Simulation summary

Crystal  System  Method  Remark  Result
thermal ALD of Mo on Mo(111) from MoOCl4, then CH3OH  doses: 10 Pa for 2 s then 100 Pa for 10 s, with 5 s purges  a mean-field microkinetic model on RPBE//rev-vdW-DF2 (worse than guessing on published processes)  this model missed its lab check; saturation is unsure, as dense layers rebuild the surface; etching; that may be false, as this functional puts deposition too far uphill  net Mo GPC at 200 °C -2.3 atoms/nm²; net Mo GPC at 300 °C -91 atoms/nm²; net Mo GPC at 400 °C -4600 atoms/nm²
MoSi₂ growth on Si-terminated h-MoSi₂(10-11) by thermal ALD with sequential Mo(CO)₆ and SiH₃N(CH₃)₂ pulses  doses: 10 Pa for 2 s then 100 Pa for 10 s, with 5 s purges  a mean-field microkinetic model on rev-vdW-DF2 (worse than guessing on published processes)  this model missed its lab check; the model has no sink for the precursor's carbon, so any that stays limits growth; saturation is unsure, as dense layers rebuild the surface; no growth of MoSi2, with solid Si3N4 favoured; that may be false, as this functional puts deposition too far uphill  net Mo GPC at 200 °C 0.00 atoms/nm²; net Si GPC at 200 °C 0.00 atoms/nm²